Computed values

r2SCAN meta-GGA run on MoO8Ta2 (#35) (remark: doubtful) finished: electron band mass = 2.77 mₑ
DFT-LDA run on PbZrP2O8 (C2/m), on the lattice of BaZrP2O8 (remark: doubtful) finished: electron band mass = 1.22 mₑ
GAM run on BiSe2 (#2), external pressure of 4 GPa (remark: doubtful: the gap is so narrow that the bands may be inverted) finished: electron band mass = 0.11 mₑ
r2SCAN meta-GGA run on LiO3Ta (#221) (remark: doubtful) finished: electron band mass = 0.42 mₑ